DFT results

compound	space group	method	remark	result
L12 cerium trialuminide	-	PBEsol+D3(BJ)	doubtful	average DOS within approximately ±0.2 eV of the Fermi level 1.602 states/eV per atom; mean Fermi speed 1.946 10⁵ m/s
Sr₄Al₃InSn₄	P3m1	r²SCAN	-	heat of formation -0.6 eV per atom
Ba4Ge2Se4TeS3	Pm	MACE-MPA-0 (machine-learned potential)	-	V/N 32 Å^3/atom
BiSb₃Se₂Te₄	Pm	SevenNet-0 (machine-learned potential)	-	V/N 32 Å^3/atom